First-principles data

Mn<sub>2</sub>Pd<sub>9</sub>Cu (space group P4/mmm, #123); DFT-r2SCAN; mean net atomic charge of Mn from Bader analysis: 0.98 e; mean net atomic charge of Pd from Bader analysis: -0.25 e; mean net atomic charge of Cu from Bader analysis: 0.31 e
Hf6Ni7Ga16 (space group Fm-3m); DFT-r2SCAN; mean net atomic charge of Hf from Bader analysis: 1.31 e; mean net atomic charge of Ni from Bader analysis: -0.65 e; mean net atomic charge of Ga from Bader analysis: -0.21 e
Fe<sub>2</sub>MoSi (space group P4/mmm, #123); DFT-r2SCAN; zz component of the Fe electric-field-gradient tensor in its principal axis system: -4.11 ×10²¹ V/m²; η<sub>Q</sub>(Fe): 0.00; zz component of the Mo electric-field-gradient tensor in its principal axis system: 6.57 ×10²¹ V/m²; η<sub>Q</sub>(Mo): 0.00; absolute value of the nuclear quadrupole coupling constant of molybdenum: 3.49 MHz; highest zero-field quadrupole resonance frequency of the Mo nuclei: 1.05 MHz
AgHfGe<sub>2</sub>O<sub>7</sub> (space group C2, #5); DFT-r2SCAN; average spin moment per Ag atom including induced moments: 1 Bohr magnetons
Ba2GdUO6 (space group Fm-3m); r²SCAN+U; saturation magnetisation μ_0M_s: 0.55 T
FeTaO<sub>4</sub> (space group Pnc2, #30); r²SCAN+U shifted to the HSE06 gap; refractive index in the long-wavelength limit: 2.25; ion-clamped dielectric constant: 5.04; index of refraction at 589 nm: 2.33; long-wavelength refractive-index anisotropy: 0.093; birefringence at 589 nm: 0.100; Abbe coefficient: 19
W2MoTe4Se2 (space group P3m1); r²SCAN+rVV10 shifted to the HSE06 gap; refractive index in the long-wavelength limit: 3.70; ion-clamped dielectric constant: 13.7; index of refraction at 589 nm: 4.41; long-wavelength refractive-index anisotropy: 0.804; birefringence at 589 nm: 1.205; lowest photon energy with direct absorption coefficient α<sub>dir</sub> ≥ 1 μm⁻¹: 1.45 eV
Cu<sub>9</sub>Fe<sub>9</sub>S<sub>16</sub> (space group P-42m, #111); DFT-r2SCAN; DOS at the Fermi level: 0.27 per eV per atom